DFT results

According to DFT-PBE, MgGeSn2N4 [#5] (+3% shear strain between [001] and [010]) has a computed smallest direct gap of 0.904 eV.
At the LAK level, LiAgCS3 [Cc] shows a computed smallest direct gap of 1.876 eV.
At the optB88-vdW level, Sb2S3 (antimony(III) sulfide) [#166] shows a computed smallest direct gap of 0.215 eV. Experiment gives Sb2S3 (Pnma) a smallest direct gap of 1.72 eV (single crystal, direct, optical absorption).
At the r2SCAN+D3(BJ)-ATM level, Na2Ag3Cl5 [C2/m] (-3% biaxial strain in the (100) plane) shows a computed smallest direct gap of 2.403 eV.
At the rSCAN level, Ge2BiSbTe5 [#8] shows a computed smallest direct gap of 0.326 eV.
At the HSE06@PBE level, a sheet of NbOBrI shows a computed smallest direct gap of 1.967 eV.
At the HSE06@PBE level, Li4CaSe2I2 [#123] shows a computed smallest direct gap of 3.601 eV.
At the DFT-HSE06 level, alpha-quartz germanium oxide [#154] shows a computed smallest direct gap of 5.403 eV. When it is measured, the band gap is 6.6 eV (hexagonal, quartz type).